DFT results

Q: What does DFT (r2SCAN) give for Li4IrN2 (space group Immm, #71)?
A: The largest atomic moment is 0.07 μB, the magnetisation is 0.02 T, the size of the spin polarisation at Fermi level is 1 % and the lead of parallel spins over the best other order is 1 meV per magnetic atom.

Task: estimate the DFT (r2SCAN) result for TiVP (space group P-62m, #189).
Answer: largest atomic moment 1.15 μB, magnetisation 0.35 T, size of the spin polarisation at Fermi level 9 % and lead of parallel spins over the best other order 47.9 meV per magnetic atom

Q: What does DFT (r2SCAN) give for Ce3Ta2N6 (space group I4/mmm, #139)?
A: The largest atomic moment is 0.84 μB and the size of the spin polarisation at Fermi level is 0.0 %.

Task: estimate the DFT (r2SCAN) result for Mn3Re2O12 (space group R-3, #148).
Answer: largest atomic moment 3.73 μB, magnetisation 0.00 T and lead of parallel spins over the best other order -34 meV per magnetic atom

Q: What does r2SCAN+U+rVV10 give for orthorhombic cobalt(II) orthovanadate?
A: The largest atomic moment is 2.58 μB, the magnetisation is 0.74 T and the lead of parallel spins over the best other order is 2 meV per magnetic atom.

Task: estimate the DFT (PBE) result for FeSnF5 (space group P-1, #2).
Answer: largest atomic moment 3.80 μB, magnetisation 0.00 T and lead of parallel spins over the best other order -190 meV per magnetic atom

Q: What does r2SCAN+U give for LiV2F6 (space group P312, #149)?
A: The largest atomic moment is 2.20 μB, the magnetisation is 0.59 T and the lead of parallel spins over the best other order is 9 meV per magnetic atom.

Task: estimate the DFT (r2SCAN) result for Fe5AlSi2 (space group R-3m, #166).
Answer: largest atomic moment 2.73 μB, magnetisation 0.00 T, size of the spin polarisation at Fermi level 0.0 % and lead of parallel spins over the best other order -6.4 meV per magnetic atom

Q: What does DFT (PBE) give for copper thiochromite (space group Pnnm, #58)?
A: The largest atomic moment is 1.46 μB, the magnetisation is 0.00 T, the size of the spin polarisation at Fermi level is 0.0 % and the lead of parallel spins over the best other order is -69 meV per magnetic atom.
As measured, CuCr2S4 (normal spinel, Fd-3m) has a saturation moment per atom of 0.654 μB.

Q: What does DFT (r2SCAN) give for Mn8Co3Ni5 (space group Pm-3m, #221)?
A: The largest atomic moment is 3.50 μB, the magnetisation is 2.23 T, the size of the spin polarisation at Fermi level is 88 % and the lead of parallel spins over the best other order is 141 meV per magnetic atom.

Task: estimate the DFT (r2SCAN) result for CrMn (space group P4/mmm, #123).
Answer: largest atomic moment 3.89 μB, magnetisation 0.07 T and size of the spin polarisation at Fermi level 7 %

Q: What does r2SCAN+U+rVV10 give for MnNbI4 (space group P2/m, #10)?
A: The largest atomic moment is 4.60 μB, the magnetisation is 0.00 T and the lead of parallel spins over the best other order is -48 meV per magnetic atom.

Q: What does DFT (r2SCAN) give for Cu3FeO4 (space group Ibam, #72)?
A: The largest atomic moment is 3.86 μB, the magnetisation is 0.00 T and the lead of parallel spins over the best other order is -44 meV per magnetic atom.

Task: estimate the DFT (PBE) result for Rb3Mo2Cl9 (space group R3m).
Answer: largest atomic moment 1.92 μB and magnetisation 0.16 T

Task: estimate the DFT (PBE) result for LaCr3O6 (space group R3, #146).
Answer: largest atomic moment 2.29 μB, magnetisation 0.00 T and lead of parallel spins over the best other order -41 meV per magnetic atom

Task: estimate the r2SCAN+U result for Ti3O4 (space group I41/a, #88).
Answer: largest atomic moment 1.24 μB, magnetisation 0.00 T and lead of parallel spins over the best other order -5 meV per magnetic atom